First-principles data

compound, space group, functional, theoretical energy gap [eV]
Ba₃Pb₅S₈, Pmm2, DD-r2SCANH with spin-orbit coupling, 1.70
cesium strontium trifluoride, Pm3̄m, GW (G0W0 from r2SCAN), 10.50